Computed values

## tetragonal Ba4CdTe5 (I4/mmm)
PBEsol results
volume per atom: 39.3 Å³/atom

## MoP2 (C2/m), on the lattice of NbP2
HSE06 results
remark: without LO-TO splitting
maximum zone-center phonon frequency (no LO-TO splitting): 406 cm⁻¹

## Y2PdAg (P4/mmm)
PET-OMAD-S (machine-learned potential) results
formation energy: -0.61 eV per atom

## rhombohedral ordered Mg0.75Hg0.25Se (R-3m)
r²SCAN results
electron band mass: 0.28 m_0